Crystal; Case; Method; Remark; Ead (negative values indicate attraction to the surface) [eV]
methanol adsorbed on clean W(110); coverage 0.88 per nm², intact; rev-vdW-DF2; the same calculation in r2SCAN+rVV10 missed its lab check; -0.90